With HSE06 with spin-orbit coupling where it matters, at 300 K, we obtain for CuAl3Sb2Te2 in No. 115 a density of states effective mass for electrons mde with the HSE06 hybrid functional of 0.45 m_e.
With HSE06 with spin-orbit coupling where it matters, at 300 K, we obtain for AgCd3Cl8 in No. 12 (remark: without spin-orbit coupling) a density of states effective mass for electrons mde with the HSE06 hybrid functional of 1.78 m_e.
With HSE06 with spin-orbit coupling where it matters, at 300 K, we obtain for B1 lead(II) selenide (carriers: electrons) a density of states effective mass for electrons mde with the HSE06 hybrid functional of 0.15 m_e.
Calculations on ilmenite-type ZnTiO3 in R-3 (carriers: electrons) with HSE06 with spin-orbit coupling where it matters, at 300 K yield a density of states effective mass for electrons mde with the HSE06 hybrid functional of 12.68 m_e.
Calculations on NbMo2O6 in No. 136 with HSE06 with spin-orbit coupling where it matters, at 300 K (remark: without spin-orbit coupling) yield a density of states effective mass for electrons mde with the HSE06 hybrid functional of 0.79 m_e.
Calculations on lithium orthovanadate in No. 31 (carriers: both) with HSE06 with spin-orbit coupling where it matters, at 300 K yield a density of states effective mass for electrons mde with the HSE06 hybrid functional of 21.23 m_e and a m*_DOS,h (HSE06) of 5.43 m_e.
With HSE06 with spin-orbit coupling where it matters, at 300 K, we obtain for Mg3MoN4 in No. 31 a density of states effective mass for electrons mde with the HSE06 hybrid functional of 5.34 m_e.
Calculations on zinc indium telluride in No. 82 with HSE06 with spin-orbit coupling where it matters, at 300 K yield a density of states effective mass for electrons mde with the HSE06 hybrid functional of 0.14 m_e.
With HSE06 with spin-orbit coupling where it matters, at 300 K, we obtain for Ga4GeSb2Te in I-4 (carriers: electrons) a density of states effective mass for electrons mde with the HSE06 hybrid functional of 0.06 m_e.
Calculations on ZnAuGaSe3 in No. 8 with HSE06 with spin-orbit coupling where it matters, at 300 K yield a density of states effective mass for electrons mde with the HSE06 hybrid functional of 0.08 m_e.